DFT results

Compound  Symmetry  Case  Theory  Remark  Result
a single Mo adatom on Cu(111) with Zn in a quarter of its top layer  -  -  RPBE  not checked against measurements; the added element's arrangement is assumed  lowest hopping diffusion barrier 0.181 eV
γ-InSe  -  interstitial ruthenium atom  hybrid DFT (HSE06)  a lower state may be missing; less sure for a partly filled d or f shell; this method missed its lab check  donor level (+/0) above Ev 0.18 eV; donor ionization energy (+/0) 0.98 eV
cubic Ta  Im-3m, #229  interstitial fluorine atom, F absorbed from F2 gas into its preferred site, coordinated to 6 Ta  RPBE on rescaled r2SCAN geometries  not checked against measurements  energy of solution ΔE_sol (ZPE not included) -1.00 eV; zero-point-corrected dissolution energy (zero-point term from r²SCAN) -0.97 eV
bare AlN(10-10)  -  band of the symmetric C-H stretch of CH3 bonded to Si (2 modes per cell) at the reacting site after the step SiMe3(NMe2) → SiMe3* + NMe2*, slab model with a cell area of 0.9 nm²  r2SCAN+rVV10  the product may have lower forms  average bond length for the stretching mode 1.095 Å; longitudinal Cartesian force constant between the bonded atoms 29.8 eV/Å²
Al(CH3)3 on CH3-precovered Ru(0001) (5.9 CH3/nm²)  -  periodic surface cell of 1.02 square nanometres  RPBE//rev-vdW-DF2  the same calculation in rev-vdW-DF2 missed its lab check on clean surfaces; the layer rearranges into a higher form than its reference, and a lower one may exist  energy of adsorption (negative = exothermic) 0.56 eV
beta-MoSi2  P6222, #180  interstitial oxygen atom, dopant-favourable growth limit, μ_O − μ_O(elemental) = -4.29 eV  r2SCAN with HSE06 band edges  an unsure finite-size correction; a lower state may be missing; not checked against measurements  defect formation energy at the valence band maximum (q = 0) 5.03 eV; defect formation energy at the valence band maximum (q = -2) 5.95 eV; formation energy (EF = Eg/2) 5.03 eV
the gas-phase dissociation Y(iPr-fmd)2 → Y(iPr-fmd) + iPr-fmd  -  iPr-fmd: N,N'-diisopropylformamidinato  ωB97M-V//ωB97X-D3(BJ)  not checked against measurements  energy required to break the bond at T = 0 K 4.63 eV
the Σ13 (431)[-111] symmetric tilt grain boundary in rock-salt MgO  -  -  hybrid DFT (HSE06)  not checked against measurements  interfacial work of separation 1.61 J/m2
baddeleyite-type HfO2  -  interstitial nitrogen atom paired with an interstitial nitrogen atom, spin-1/2 center with charge -1 and approximate inversion symmetry (Ci)  hybrid DFT (HSE06)  -  total hafnium spin population 0.19 electrons; total nitrogen spin population 0.72 electrons; total oxygen spin population 0.09 electrons
Si  -  substitutional zinc dopant paired with a substitutional germanium dopant, charge -1, spin 1/2, about Cs symmetry, nucleus: Si with 3 Si at 2.33 to 2.36 Å and 1 Zn at 2.35 Å, 3.88 Å from the atom with the most spin, mean of 2 alike  PBEsol on HSE06 geometries  sensitive to the k-mesh; the isotropic part lacks core polarization  isotropic hyperfine interaction with the ²⁹Si nucleus -8.18 MHz; A_dip(²⁹Si) (A∥ = A_iso + 2A_dip) -3.70 MHz
adsorption system of ZnCl2 on hydroxylated Al2O3(0001) (α phase), 15.3 bridging OH nm^-2  -  undissociated, 0.73 molecules/nm²  r2SCAN+rVV10  not checked against measurements  adsorption energy, defined as E(adsorbate/surface) − E(surface) − E(free adsorbate) -1.92 eV
Ti(NMe2)4 adsorbed on bare anatase TiO2(101)  -  coverage 0.52 per nm², intact  r2SCAN+rVV10  partly dissociated, with a bond stretched by over 18%; at best metastable, as a reacted form is lower in r2SCAN+rVV10  net charge of the adsorbed species by Bader partitioning 0.42 e; adsorption-induced vacuum level shift -0.80 eV
reaction BCl2(NH3)(g) + e⁻ → BCl2⁻(g) + NH3⁺(g) + e⁻  -  -  CCSD(T)//ωB97X-D3(BJ)  not checked against measurements  Eth (thermochemical, 0 K) 9.78 eV
strained Si(001)-2x1:H (−3.0% in-plane, negative for compression)  -  neutral Ge atom on Si's site, 2.22 nm² simulation cell  r2SCAN+rVV10  this method missed its lab check  sixth-layer segregation energy, referenced to the ninth layer, negative if favourable 0.00 eV
O solute at the bcc W Σ7 (321)[-111] STGB  -  interstitial solute, areal density 2.66 nm⁻²  DFT (r2SCAN)  -  minimum O-W internuclear distance 2.03 Å; q_Bader(O solute) -1.26 e; segregation-induced normal expansion of the grain boundary, relative to the undecorated boundary 0.19 Å
InGaZnO4 with an amorphous structure  -  Zn atom (neighbours O at 2.02, 2.04, 2.06, 2.18 and 2.19 Å; nearest metal In at 3.01 Å; 2.25 Å from the defect) at interstitial H (charge +1; as a hydroxyl; nearest metals Zn at 2.2 Å, In at 2.6 Å, Ga at 2.7 Å, In at 2.8 Å and Ga at 2.9 Å)  DFT (r2SCAN)  such values missed their lab check; a learned potential made the glass  ⁶⁷Zn quadrupole coupling constant (C_Q) -14.7 MHz; EFG asymmetry parameter η 0.67
the gas-phase dissociative electron attachment e⁻ + RhH(PF3) → RhH⁻ + PF3  -  -  CCSD(T)//ωB97X-D3(BJ)  not checked against measurements; spin-contaminated  Eth (thermochemical, 0 K) 1.30 eV
the asymmetric 107° grain boundary (3 1 -7)/(-1 -5 7) in C54 TiSi2  -  with a the shortest axis and c the longest  DFT (r2SCAN)  not checked against measurements  EGB 1.34 J/m2
isolated Mo_ad on Co(0001) with a 1/4 ML N adlayer  -  -  RPBE  the same calculation in r2SCAN+rVV10 missed its lab check on metal adatoms; the adatom is metastable, as it's lower once it enters or rearranges the surface; the added element's arrangement is assumed  Eb of the adatom relative to the free atom (negative = bound) -4.891 eV
clean (110) surface of molybdenum  -  HfCl4 adsorbed on a full inhibitor layer of butanal (bound by butanal → C4H7O* + ½ H2; 5.9 per nm²), 1.54 nm² periodic slab, gas held at 10 Pa  transition-state theory on rev-vdW-DF2//r2SCAN+rVV10  not checked against measurements; with estimated vibrations  log10 θeq of the intact molecule at 250 °C, neglecting reactions -9.4
4-atom Cu cluster on H-covered Ge(100)-(2×1), each dimer atom bearing one H  -  lowest-energy structure found, unreacted with the surface  HSE06+D3(BJ)//r2SCAN+rVV10  the same calculation in r2SCAN+rVV10 missed its lab check; an atom lies within the surface; may include a change of the surface itself; includes the cost of raising sunken adatoms to the surface; rests on an intact structure that is metastable against reacting with the surface; the flat form isn't level  energy released per atom when isolated adatoms aggregate into the cluster (positive if exothermic) 0.74 eV
beta-Si3N4  P63/m  Si on N's site next to a vacancy of N, on the N site with 3 Si neighbours at a mean 1.73 Å and the N site with 3 Si neighbours at a mean 1.74 Å, net spin 1 μB at charge +3 and 0 μB at charge +2  HISS  the pair isn't bound at some charges; such values missed their lab check  Franck–Condon shift dFC in charge state +3, from the geometry of charge state +2 0.73 eV; S (q = +3, from the q = +2 geometry) 12; ħω_eff, charge state q = +3, along the +3/+2 configuration coordinate 49 meV; Franck–Condon shift dFC in charge state +2, from the geometry of charge state +3 0.79 eV; S (q = +2, from the q = +3 geometry) 13; ħω_eff, charge state q = +2, along the +3/+2 configuration coordinate 52 meV
α-cristobalite SiO2(101) with a single-silanol density of 4.9 × 10^14 cm⁻²  -  etch step (*NH)2(*O)SiF + H(g) → (*NH)(*O)SiHF + *NH• (H• breaking the Si-N back bond, from the Si side; NH in place of two of the site's O neighbours), in-plane supercell area: 1.63 nm2  HSE06-D3(BJ)//r2SCAN+rVV10  not checked against measurements; the product is barely a minimum  energy of reaction, separated reactants to product 1.28 eV
gas-phase reaction Ba(iPr-amd)2 + H2O → Ba(OH)(iPr-amd) + HiPr-amd  -  iPr-amd: N,N'-diisopropylacetamidinato  ωB97M(2)//PBE0-D3(BJ)  not checked against measurements; the saddle lies below the separated products; the reactants first form a complex; the barrier from the reactants' complex may be much higher  ΔH^‡ at 298 K for one step, referenced to isolated reactants -68.6 kJ/mol
transition state of the gas-phase oxidative addition Rh(MeCp) + H2O → RhH(MeCp)(OH)  -  reaction path with 2S+1 = 1  ωB97X-D3(BJ)  -  absolute frequency of the imaginary mode 1205 cm-1; Σq_Hirshfeld (atoms of reactant 1) 0.17 e
orthorhombic K  Cmcm, #63  r²SCAN geometry, a < b < c setting  hybrid DFT (HSE06)  in the main functional it relaxed into a higher symmetry  G/A (ballistic) across (001) 0.326 ×10¹⁵ S/m²; G/A (ballistic) across (100) 0.326 ×10¹⁵ S/m²; G/A (ballistic) across (010) 0.326 ×10¹⁵ S/m²; G/A (ballistic) across (110) 0.326 ×10¹⁵ S/m²; G/A (ballistic) across (101) 0.326 ×10¹⁵ S/m²; G/A (ballistic) across (011) 0.326 ×10¹⁵ S/m²
CoCl2(10-14)  -  ligand transfer Cl* + HCOOH → HCOO* + HCl, which hands HCOO to a top Co atom (originally bonded to 5 Cl), in-plane supercell area: 1.49 nm2  transition-state theory on r2SCAN+rVV10  this method missed its lab check on barriers; the products lie above the transition state  log10 of the rate in s⁻¹ at which a free site reacts over the barrier with the gas at 1 Torr, 150 °C 0.8; log10 of the rate in s⁻¹ at which a free site reacts over the barrier with the gas at 1 Torr, 250 °C 0.8; log10 of the rate in s⁻¹ at which a free site reacts over the barrier with the gas at 1 Torr, 350 °C 0.8; log10 of the kinetic constant in s⁻¹ for the adsorbed molecule passing over the barrier at 150 °C 2.2; log10 of the kinetic constant in s⁻¹ for the adsorbed molecule passing over the barrier at 250 °C 4.1; log10 of the kinetic constant in s⁻¹ for the adsorbed molecule passing over the barrier at 350 °C 5.4
O vacancy near the amorphous Al2O3/β-Ga2O3(-201) interface  -  6.0 Å into the β-Ga2O3 from interface 2, at a site bonded to 4 Ga  TASK  one site in one model; the same calculation in HSE06 missed its lab check  effective correlation energy U for defect charge q = +1 -1.77 eV
hafnium substituting for indium together with added hydrogen near the amorphous Al2O3/amorphous In3GaZn2O8 interface  -  2.4 angstroms inside the In3GaZn2O8 (amorphous) from interface 1  DFT (r2SCAN)  one site in one model; shallow levels aren't counted  equilibrium charge state over the entire bandgap of amorphous In3GaZn2O8 2 e
(112) symmetric tilt grain boundary with tilt axis [1-10] in C11b WSi2  -  -  DFT (PBEsol)  not checked against measurements  EGB 1.726 J/m2
GaN  -  gallium monovacancy paired with a substitutional boron impurity at the gallium site, charge -2, spin 1/2, about C1 symmetry, nucleus: N with 1 B at 1.60 Å and 2 Ga at 1.99 to 2.00 Å, with the most spin  r2SCAN on HSE06 geometries  in a test radical the isotropic part was over 25% off the all-electron value  isotropic part of the nitrogen-14 hyperfine tensor 61.4 MHz; dipolar hyperfine coupling T of ¹⁴N (A∥ = A_iso + 2T) 38.2 MHz
S substituting for Ni at the coincidence interface of Pnma NiSi(010) with two sheets of graphene  -  substituting for Ni 0.9 Å from the interface plane, one solute atom per 1.13 nm², matched at 4:21 surface cells, rotated by 12.6°, graphene strained by 2.4% and 1%  r2SCAN+rVV10  not checked against measurements; an idealized interface, with no sites tried inside the graphene; the solute relaxes over 1 Å off that site  ΔE_seg from a substitutional site in bulk NiSi (negative = attractive) -4.00 eV